Relaxed structures from a DFT study of these cases:
- a Si dangling bond (backed by two C and one N) with Sb in place of the Si near the interface of nitrided SiO2 on 4H-SiC(11-20)
- a Si dangling bond (backed by two C and one N) near the interface of nitrided SiO2 on 4H-SiC(11-20)

They can include metastable forms and reference structures, such as a clean host or a free molecule. Learned potentials proposed many of the starting structures, and made any amorphous part.

A periodic cell (C68H3N12O60SbSi106, charge -2), relaxed in r2SCAN:
250
Lattice="10.6618 0 0 0 10.0772 0 0.2082 1.0451 27.3764" pbc="T T T"
C 2.878 2.022 0.534
Si 2.652 0.162 0.632
Si 9.942 5.431 0.706
Si 6.199 7.819 0.726
C 6.296 9.69 0.717
Si 8.01 0.407 0.759
Si 6.271 2.85 0.782
N 0.873 4.825 0.799
Si 4.599 5.272 0.771
Si 0.916 7.857 0.79
N 7.854 2.145 0.934
N 6.225 4.607 0.92
N 4.63 7.032 0.907
N 9.969 7.187 0.906
N 1.011 9.609 0.878
C 8.931 4.673 2.136
Si 0.067 0.283 2.201
Si 5.367 0.265 2.213
Si 3.555 2.713 2.162
Si 8.947 2.762 2.195
C 3.569 4.625 2.2
Si 1.799 5.265 2.173
Si 7.168 5.278 2.215
C 1.872 7.157 2.233
C 7.194 7.17 2.172
Si 3.642 7.742 2.216
Si 8.963 7.82 2.196
C 3.629 9.63 2.158
C 8.949 9.695 2.174
C 5.341 2.146 2.254
C 10.613 2.071 2.309
Si 2.71 0.215 3.712
Si 8.068 0.267 3.737
C 2.686 2.111 3.732
Si 0.89 2.732 3.699
C 0.932 4.639 3.748
Si 4.478 5.256 3.75
Si 9.826 5.278 3.719
Si 6.287 7.797 3.738
C 6.282 9.688 3.747
C 8.024 2.162 3.779
Si 6.254 2.763 3.769
C 6.271 4.658 3.774
C 4.51 7.158 3.779
C 9.827 7.184 3.761
Si 0.959 7.795 3.758
C 0.944 9.67 3.763
Si 5.385 0.239 5.275
Si 0.061 0.254 5.278
C 0.051 2.142 5.325
C 5.361 2.132 5.308
Si 3.578 2.742 5.268
Si 8.938 2.757 5.288
C 3.594 4.632 5.295
C 8.934 4.651 5.283
Si 1.816 5.26 5.274
Si 7.159 5.28 5.289
C 1.836 7.16 5.303
C 7.171 7.176 5.288
Si 3.61 7.79 5.29
Si 8.948 7.804 5.283
C 3.609 9.679 5.282
C 8.943 9.692 5.289
C 2.707 2.13 6.839
C 8.04 2.137 6.846
Si 0.93 2.756 6.832
Si 6.262 2.757 6.823
C 0.937 4.646 6.838
C 6.268 4.647 6.838
Si 4.489 5.271 6.817
Si 9.826 5.277 6.813
C 4.499 7.168 6.839
C 9.831 7.174 6.833
Si 0.946 7.796 6.821
Si 6.275 7.798 6.812
C 0.942 9.683 6.842
C 6.274 9.685 6.826
Si 2.715 10.315 6.816
Si 8.052 10.322 6.816
Si 5.384 10.319 8.348
C 5.374 2.135 8.37
C 10.707 2.132 8.39
Si 3.597 2.756 8.363
Si 8.932 2.756 8.37
C 3.602 4.646 8.371
C 8.934 4.646 8.368
Si 1.825 5.276 8.357
Si 7.16 5.278 8.358
C 1.835 7.172 8.367
C 7.167 7.173 8.358
Si 3.61 7.797 8.362
Si 8.944 7.797 8.354
C 3.607 9.686 8.372
C 8.941 9.686 8.371
Si 10.718 10.317 8.373
C 2.707 2.134 9.927
C 8.038 2.135 9.925
Si 0.927 2.753 9.912
Si 6.261 2.761 9.892
C 0.936 4.643 9.909
C 6.269 4.65 9.908
Si 4.494 5.278 9.894
Si 9.821 5.273 9.896
C 4.507 7.176 9.912
C 9.836 7.169 9.899
Si 0.953 7.794 9.892
Si 6.284 7.799 9.883
C 0.945 9.682 9.936
C 6.276 9.687 9.89
Si 2.72 10.315 9.909
Si 8.053 10.318 9.899
C 5.378 2.147 11.434
C 3.616 4.656 11.444
Si 1.83 5.266 11.429
Si 7.148 5.285 11.436
C 1.847 7.174 11.426
C 7.177 7.181 11.423
Si 3.628 7.798 11.444
Si 8.964 7.799 11.424
Si 5.396 10.322 11.412
C 10.701 2.129 11.46
Si 8.917 2.745 11.464
Si 3.588 2.764 11.457
C 8.921 4.64 11.454
C 3.609 9.695 11.465
C 8.939 9.691 11.452
Si 10.716 10.309 11.477
Si 0.886 2.722 13.017
Si 6.247 2.77 12.982
C 0.929 4.626 12.986
C 6.262 4.66 13.026
Si 4.477 5.288 12.996
Si 9.841 5.282 12.955
C 4.553 7.17 13.015
C 9.887 7.17 12.965
Si 0.995 7.788 12.976
Si 6.318 7.797 12.972
C 6.291 9.691 12.957
Si 2.704 10.336 13.008
Si 8.069 10.297 13.011
C 2.662 2.143 13.051
C 8.015 2.125 13.052
C 0.95 9.676 13.09
N 10.572 2.007 14.341
N 5.221 2.144 14.268
N 3.489 4.626 14.323
N 2.013 7.107 14.252
N 7.32 7.14 14.283
Si 1.877 5.371 14.414
Si 8.935 7.817 14.437
N 9.009 9.579 14.359
Si 5.346 10.457 14.368
Si 8.986 2.765 14.54
Si 3.638 2.873 14.469
C 8.993 4.668 14.545
Si 7.238 5.38 14.464
Si 3.593 7.818 14.47
C 3.651 9.684 14.489
Si 10.597 10.332 14.568
H 3.141 10.036 15.395
O 6.355 10.128 15.579
O 0.911 5.157 15.737
H 8.41 2.281 15.815
O 6.472 4.936 15.824
O 9.636 7.11 15.755
Si 9.968 5.497 15.909
O 4.213 7.308 15.887
O 3.143 2.518 16.004
O 0.443 9.913 16.094
O 4.157 4.678 17.131
Si 5.739 5.045 17.238
Si 6.404 10.02 17.157
Si 3.333 3.32 17.415
O 9.505 5.037 17.395
Si 4.637 7.592 17.414
O 5.153 9.11 17.612
O 7.797 9.362 17.573
Si 0.536 10.009 17.723
O 6.401 1.411 17.781
O 5.825 6.558 17.79
O 0.364 1.481 18.129
O 1.901 3.594 18.078
O 6.401 3.994 18.265
O 1.977 9.507 18.272
O 3.384 7.353 18.405
O 4.213 2.503 18.516
O 10.093 9.165 18.577
Si 5.821 2.559 18.729
Si 0.945 2.688 19.022
Si 9.858 5.056 18.971
Si 8.532 9.295 19.005
O 0.384 6.135 19.23
Si 2.755 8.532 19.316
O 10.341 3.591 19.456
O 7.86 8.033 19.757
O 8.609 5.515 19.904
O 8.272 10.598 19.94
O 4.005 9.243 20.042
O 6.298 2.314 20.233
O 1.82 2.161 20.261
O 1.765 7.958 20.459
Si 0.618 6.852 20.674
Si 8.408 6.894 20.759
Si 7.213 1.199 20.978
O 9.871 7.479 21.185
Si 4.585 9.735 21.469
O 6.169 10.121 21.454
Si 2.394 1.848 21.736
O 3.754 0.993 21.765
O 0.974 5.735 21.775
O 7.451 6.654 22.021
O 8.066 1.963 22.117
O 1.208 1.023 22.473
O 4.319 8.559 22.535
O 2.798 3.167 22.559
O 9.718 4.085 22.62
O 7.036 4.235 22.89
Si 8.348 3.282 23.039
Si 0.217 5.15 23.093
Si 6.846 5.799 23.289
O 5.312 6.303 23.545
Si 4.935 7.871 23.869
O 1.381 4.601 24.023
O 10.2 6.313 23.962
O 6.378 8.536 24.086
Si 1.097 10.92 24.085
Si 2.511 3.462 24.151
O 1.952 9.637 24.514
O 10.212 10.824 24.473
O 8.582 2.81 24.569
O 7.71 5.98 24.645
O 1.791 2.135 24.765
O 3.905 3.708 24.916
O 7.617 10.524 24.938
O 8.9 8.255 24.971
Si 9.119 6.658 25.104
O 3.977 8.198 25.131
Si 8.92 1.362 25.212
Si 7.459 8.947 25.195
Si 2.841 9.172 25.794
Si 4.052 3.995 26.55
O 9.521 6.172 26.581
O 6.963 8.431 26.632
O 3.412 10.453 26.641
O 9.14 1.292 26.791
O 5.66 3.519 26.796
O 4.194 5.639 26.8
O 1.832 8.39 26.776
Sb 1.246 4.044 27.056
H 5.959 11.094 27.211

A periodic cell (C68H3N12O60SbSi106, charge +2), relaxed in r2SCAN:
250
Lattice="10.6618 0 0 0 10.0772 0 0.2082 1.0451 27.3764" pbc="T T T"
Sb 0.816 2.792 0.245
C 2.874 2.057 0.504
Si 2.694 0.128 0.574
Si 8.033 0.404 0.715
Si 9.916 5.453 0.677
Si 6.209 7.818 0.693
C 6.318 9.695 0.689
Si 6.311 2.866 0.765
N 0.858 4.776 0.824
Si 4.604 5.284 0.753
Si 0.935 7.851 0.751
N 1.032 9.626 0.85
N 7.884 2.159 0.919
N 6.228 4.613 0.897
N 4.634 7.034 0.899
N 9.991 7.189 0.893
C 8.936 4.684 2.131
C 3.643 9.653 2.132
Si 0.075 0.226 2.171
Si 5.394 0.269 2.183
C 10.667 2.104 2.171
C 5.367 2.153 2.227
Si 3.602 2.752 2.177
Si 8.902 2.792 2.197
C 3.584 4.645 2.197
Si 1.827 5.296 2.181
Si 7.167 5.298 2.198
C 1.881 7.174 2.214
C 7.204 7.181 2.153
Si 3.657 7.75 2.194
Si 8.972 7.819 2.183
C 8.963 9.706 2.161
Si 2.73 0.223 3.693
Si 8.072 0.259 3.728
C 2.706 2.122 3.702
Si 0.939 2.772 3.703
C 0.939 4.655 3.73
Si 4.495 5.28 3.748
Si 9.822 5.297 3.722
C 9.835 7.195 3.747
Si 0.964 7.8 3.744
Si 6.301 7.806 3.722
C 0.95 9.691 3.742
C 6.293 9.699 3.725
C 8.056 2.161 3.762
Si 6.269 2.782 3.759
C 6.284 4.67 3.757
C 4.521 7.178 3.762
Si 5.397 0.249 5.26
Si 0.062 0.252 5.271
C 0.053 2.145 5.261
C 5.38 2.143 5.281
Si 3.601 2.762 5.264
Si 8.937 2.78 5.292
C 3.603 4.648 5.28
C 8.941 4.664 5.273
Si 1.828 5.286 5.277
Si 7.162 5.297 5.287
C 1.844 7.179 5.285
C 7.177 7.189 5.272
Si 3.623 7.805 5.279
Si 8.953 7.811 5.279
C 3.617 9.693 5.26
C 8.948 9.7 5.276
C 2.714 2.143 6.809
C 8.048 2.149 6.828
Si 0.939 2.775 6.814
Si 6.266 2.775 6.821
C 0.94 4.657 6.815
C 6.273 4.661 6.822
Si 4.492 5.29 6.822
Si 9.823 5.296 6.818
C 4.503 7.183 6.825
C 9.835 7.187 6.82
Si 0.951 7.809 6.814
Si 6.283 7.812 6.805
C 0.947 9.697 6.824
C 6.276 9.699 6.808
Si 2.723 10.328 6.804
Si 8.056 10.333 6.812
C 5.376 2.149 8.349
C 7.167 7.188 8.345
Si 5.387 10.334 8.343
C 10.71 2.146 8.352
Si 3.597 2.774 8.364
Si 8.928 2.775 8.373
C 3.601 4.659 8.355
C 8.935 4.66 8.357
Si 1.822 5.294 8.362
Si 7.155 5.298 8.363
C 1.836 7.185 8.352
Si 3.615 7.813 8.359
Si 8.947 7.813 8.354
C 3.606 9.701 8.356
C 8.94 9.7 8.356
Si 10.718 10.331 8.366
C 2.706 2.148 9.908
C 8.038 2.149 9.911
Si 0.923 2.77 9.909
Si 6.255 2.778 9.895
C 0.932 4.656 9.892
C 6.268 4.665 9.894
Si 4.487 5.297 9.902
Si 9.81 5.292 9.908
C 4.504 7.191 9.902
C 9.833 7.184 9.889
Si 0.953 7.81 9.892
Si 6.285 7.817 9.884
C 0.94 9.699 9.921
C 6.272 9.703 9.878
Si 2.72 10.331 9.907
Si 8.055 10.333 9.901
C 10.697 2.144 11.441
C 5.373 2.162 11.42
C 3.608 4.669 11.431
C 8.917 4.655 11.448
Si 1.819 5.285 11.44
Si 7.138 5.302 11.447
C 1.841 7.188 11.415
C 7.171 7.196 11.414
Si 8.961 7.816 11.432
C 8.934 9.706 11.441
Si 5.396 10.338 11.417
Si 3.58 2.779 11.466
Si 8.908 2.761 11.474
Si 3.626 7.814 11.453
C 3.603 9.71 11.456
Si 10.714 10.324 11.482
C 8.012 2.141 13.045
C 2.659 2.159 13.04
Si 0.879 2.737 13.024
Si 6.24 2.786 12.989
C 0.923 4.64 12.977
C 6.256 4.676 13.015
Si 4.471 5.307 13.007
Si 9.83 5.3 12.975
C 4.543 7.188 13.012
C 9.879 7.185 12.96
Si 0.988 7.806 12.982
Si 6.312 7.813 12.983
C 6.285 9.707 12.951
Si 8.065 10.313 13.021
Si 2.701 10.352 13.014
C 0.942 9.693 13.077
N 2.007 7.121 14.237
N 10.564 2.018 14.326
N 5.213 2.155 14.254
N 3.476 4.638 14.307
N 7.316 7.151 14.273
N 9.007 9.592 14.347
Si 1.869 5.39 14.426
Si 5.345 10.468 14.386
Si 3.635 2.885 14.489
Si 7.23 5.392 14.48
Si 3.583 7.835 14.491
Si 8.927 7.832 14.453
C 3.644 9.702 14.487
Si 8.981 2.781 14.556
C 8.988 4.683 14.553
Si 10.597 10.342 14.581
H 3.138 10.054 15.397
O 6.36 10.128 15.578
O 0.905 5.166 15.731
H 8.396 2.278 15.815
O 6.441 4.929 15.803
O 9.637 7.122 15.752
Si 9.967 5.512 15.939
O 4.189 7.313 15.894
O 3.137 2.526 16.004
O 0.452 9.891 16.074
O 4.149 4.679 17.122
Si 5.731 5.046 17.241
Si 6.397 10.016 17.168
Si 3.331 3.321 17.433
O 9.526 5.058 17.419
Si 4.635 7.593 17.428
O 5.127 9.121 17.597
O 7.772 9.325 17.584
Si 0.537 9.969 17.719
O 6.408 1.413 17.771
O 5.84 6.566 17.761
O 0.379 1.446 18.095
O 1.889 3.578 18.08
O 6.408 3.996 18.252
O 1.965 9.446 18.267
O 3.41 7.329 18.441
O 4.221 2.505 18.519
O 10.084 9.133 18.556
Si 5.832 2.561 18.726
Si 0.931 2.651 19.002
Si 9.867 5.012 19.005
Si 8.532 9.271 19.007
O 0.433 6.029 19.324
Si 2.749 8.503 19.336
O 10.308 3.521 19.443
O 7.9 8.011 19.792
O 8.613 5.478 19.924
O 8.274 10.581 19.933
O 3.969 9.282 20.051
O 1.806 2.122 20.249
O 6.316 2.32 20.23
O 1.787 7.908 20.495
Si 0.669 6.78 20.745
Si 8.44 6.859 20.775
Si 7.22 1.191 20.963
O 9.908 7.388 21.245
Si 4.577 9.757 21.465
O 6.16 10.133 21.458
Si 2.359 1.811 21.716
O 3.747 1.013 21.822
O 1.064 5.71 21.905
O 7.472 6.631 22.041
O 8.08 1.941 22.121
O 1.181 0.973 22.464
O 4.311 8.569 22.533
O 2.67 3.155 22.578
O 9.727 4.091 22.649
O 7.037 4.204 22.926
Si 8.359 3.261 23.024
Si 0.219 5.136 23.163
Si 6.854 5.777 23.28
O 5.318 6.282 23.553
Si 4.95 7.856 23.826
O 10.213 6.326 24.005
Si 2.374 3.375 24.145
O 6.39 8.53 24.065
Si 1.055 10.837 24.056
O 1.264 4.53 24.245
O 1.942 9.577 24.502
O 10.178 10.712 24.466
O 8.613 2.78 24.565
O 7.695 5.968 24.667
O 1.709 2.05 24.808
O 3.676 3.717 25.038
O 8.901 8.246 25.03
O 7.589 10.515 25.037
Si 9.099 6.646 25.1
O 4.012 8.164 25.132
Si 8.922 1.329 25.186
Si 7.448 8.924 25.185
Si 2.865 9.132 25.741
Si 4.159 3.962 26.549
O 9.51 6.131 26.594
O 6.936 8.387 26.623
O 3.432 10.432 26.611
O 9.204 1.34 26.784
O 5.709 3.478 26.78
O 4.148 5.584 26.829
O 1.875 8.368 26.779
H 5.995 11.086 27.17

A periodic cell (C68H3N12O60SbSi106), relaxed in r2SCAN:
250
Lattice="10.6618 0 0 0 10.0772 0 0.2082 1.0451 27.3764" pbc="T T T"
Sb 0.762 2.787 0.211
C 2.848 2.065 0.519
Si 2.678 0.142 0.6
Si 8.016 0.405 0.74
Si 9.916 5.456 0.693
Si 6.195 7.818 0.714
C 6.304 9.693 0.706
Si 6.29 2.861 0.784
N 0.851 4.791 0.815
Si 4.587 5.28 0.77
Si 0.922 7.861 0.772
N 7.868 2.157 0.922
N 6.215 4.612 0.902
N 4.62 7.034 0.902
N 9.975 7.198 0.9
N 1.017 9.63 0.855
C 8.924 4.683 2.133
C 3.63 9.649 2.139
Si 0.069 0.235 2.192
Si 5.379 0.268 2.206
C 10.657 2.107 2.177
C 5.353 2.153 2.24
Si 3.581 2.741 2.179
Si 8.897 2.785 2.206
C 3.568 4.641 2.203
Si 1.804 5.286 2.186
Si 7.155 5.292 2.209
C 1.868 7.17 2.221
C 7.193 7.178 2.163
Si 3.644 7.749 2.211
Si 8.961 7.821 2.199
C 8.953 9.707 2.173
Si 2.717 0.219 3.711
Si 8.062 0.258 3.747
C 2.691 2.118 3.71
Si 0.917 2.758 3.706
C 0.928 4.649 3.737
Si 9.815 5.291 3.73
Si 6.288 7.802 3.739
C 0.937 9.687 3.75
C 6.282 9.695 3.736
C 8.047 2.159 3.769
Si 6.26 2.773 3.768
C 6.272 4.665 3.764
Si 4.481 5.272 3.756
C 4.509 7.172 3.769
C 9.824 7.192 3.756
Si 0.953 7.798 3.759
Si 0.057 0.247 5.288
Si 5.387 0.243 5.277
C 0.048 2.14 5.273
C 5.371 2.137 5.291
Si 3.59 2.752 5.269
Si 8.935 2.768 5.297
C 3.595 4.641 5.287
C 8.932 4.657 5.278
Si 1.818 5.274 5.28
Si 7.156 5.288 5.294
C 1.835 7.171 5.291
C 7.169 7.182 5.281
Si 3.613 7.797 5.292
Si 8.944 7.806 5.292
C 3.608 9.687 5.267
C 8.941 9.695 5.285
C 2.71 2.135 6.818
C 8.043 2.142 6.834
Si 0.934 2.76 6.817
Si 6.263 2.764 6.826
C 0.935 4.649 6.823
C 6.267 4.653 6.829
Si 4.489 5.278 6.824
Si 9.824 5.284 6.82
C 4.498 7.175 6.83
C 9.83 7.178 6.827
Si 0.945 7.799 6.824
Si 6.274 7.803 6.817
C 0.942 9.689 6.831
C 6.272 9.691 6.817
Si 2.717 10.319 6.816
Si 8.05 10.324 6.824
C 5.375 2.14 8.358
C 10.709 2.136 8.361
Si 3.599 2.761 8.364
Si 8.932 2.761 8.372
C 3.6 4.65 8.362
C 8.933 4.65 8.361
Si 1.824 5.28 8.359
Si 7.158 5.285 8.363
C 1.834 7.175 8.357
C 7.166 7.178 8.351
Si 3.609 7.801 8.366
Si 8.942 7.801 8.36
C 3.605 9.691 8.361
C 8.94 9.69 8.363
Si 5.383 10.323 8.353
Si 10.716 10.32 8.374
C 2.708 2.137 9.913
C 8.039 2.138 9.914
Si 0.928 2.756 9.904
Si 6.261 2.765 9.894
C 0.934 4.645 9.898
C 6.268 4.654 9.9
Si 4.493 5.283 9.897
Si 9.819 5.277 9.902
C 4.505 7.18 9.905
C 9.835 7.173 9.892
Si 0.951 7.797 9.894
Si 6.282 7.803 9.887
C 0.943 9.686 9.925
C 6.274 9.691 9.883
Si 2.719 10.318 9.911
Si 8.052 10.321 9.903
C 5.378 2.15 11.426
C 10.701 2.131 11.444
C 8.92 4.643 11.449
C 3.615 4.659 11.436
Si 1.829 5.269 11.43
Si 7.147 5.288 11.439
C 1.846 7.176 11.417
C 7.174 7.185 11.418
Si 3.627 7.801 11.45
Si 8.962 7.801 11.428
C 8.937 9.693 11.445
Si 5.395 10.325 11.415
Si 8.916 2.748 11.466
Si 3.589 2.767 11.457
C 3.608 9.698 11.458
Si 10.715 10.31 11.477
C 2.663 2.146 13.041
C 8.016 2.128 13.044
Si 0.887 2.723 13.013
Si 6.248 2.773 12.982
C 0.927 4.627 12.978
C 6.262 4.663 13.019
Si 4.477 5.291 12.998
Si 9.84 5.285 12.96
C 4.55 7.174 13.015
C 9.885 7.172 12.96
Si 0.992 7.79 12.974
Si 6.316 7.799 12.977
C 6.29 9.694 12.955
Si 2.703 10.338 13.008
Si 8.068 10.3 13.014
C 0.948 9.678 13.079
N 2.011 7.107 14.241
N 10.572 2.006 14.328
N 5.221 2.144 14.26
N 3.488 4.627 14.315
N 7.32 7.14 14.278
Si 1.878 5.372 14.412
Si 8.933 7.818 14.44
N 9.008 9.581 14.352
Si 5.345 10.458 14.374
Si 8.988 2.766 14.541
Si 3.64 2.875 14.471
C 8.995 4.669 14.549
Si 7.237 5.381 14.468
Si 3.587 7.822 14.48
C 3.648 9.688 14.485
Si 10.597 10.33 14.565
H 3.137 10.043 15.391
O 6.349 10.121 15.586
O 0.915 5.155 15.731
H 8.409 2.272 15.809
O 6.46 4.929 15.812
O 9.64 7.111 15.752
Si 9.975 5.5 15.919
O 4.183 7.315 15.904
O 3.143 2.519 16.001
O 0.445 9.892 16.08
O 4.152 4.68 17.131
Si 5.736 5.046 17.234
Si 6.393 10.014 17.167
Si 3.333 3.318 17.417
O 9.537 5.055 17.415
Si 4.634 7.592 17.428
O 5.135 9.115 17.623
O 7.774 9.333 17.59
Si 0.531 9.973 17.713
O 6.409 1.407 17.786
O 5.835 6.562 17.773
O 0.376 1.447 18.113
O 1.897 3.577 18.082
O 6.404 3.996 18.257
O 1.958 9.45 18.272
O 4.217 2.502 18.516
O 3.415 7.336 18.456
O 10.083 9.143 18.571
Si 5.826 2.562 18.724
Si 0.939 2.656 19.007
Si 9.874 5.021 18.994
Si 8.528 9.279 19.01
O 0.433 6.045 19.32
Si 2.746 8.512 19.339
O 10.323 3.536 19.452
O 7.892 8.018 19.794
O 8.62 5.487 19.918
O 8.266 10.585 19.946
O 3.955 9.303 20.06
O 6.305 2.325 20.233
O 1.812 2.131 20.259
O 1.784 7.917 20.5
Si 0.662 6.792 20.744
Si 8.435 6.864 20.773
Si 7.211 1.201 20.969
O 9.901 7.403 21.24
Si 4.566 9.765 21.478
O 6.15 10.143 21.466
Si 2.353 1.823 21.733
O 3.74 1.02 21.844
O 1.046 5.72 21.902
O 7.465 6.633 22.035
O 8.069 1.956 22.122
O 1.17 0.984 22.469
O 4.305 8.568 22.533
O 2.669 3.168 22.588
O 9.714 4.102 22.653
O 7.026 4.216 22.927
Si 8.347 3.272 23.037
Si 0.207 5.149 23.17
Si 6.846 5.79 23.287
O 5.309 6.294 23.55
Si 4.934 7.867 23.842
O 10.196 6.34 24.003
O 6.374 8.539 24.073
Si 1.045 10.85 24.067
Si 2.372 3.392 24.161
O 1.263 4.55 24.232
O 1.931 9.59 24.505
O 10.164 10.736 24.465
O 8.598 2.791 24.572
O 7.69 5.98 24.664
O 1.7 2.064 24.802
O 3.668 3.731 25.049
O 8.883 8.262 25.014
O 7.575 10.528 25.012
Si 9.091 6.664 25.114
O 3.987 8.178 25.131
Si 8.906 1.339 25.203
Si 7.432 8.94 25.197
Si 2.846 9.15 25.764
Si 4.128 3.961 26.583
O 9.494 6.159 26.598
O 6.927 8.404 26.63
O 3.414 10.45 26.615
O 9.174 1.327 26.791
O 5.686 3.48 26.791
O 4.14 5.59 26.832
O 1.85 8.383 26.782
H 5.976 11.09 27.192
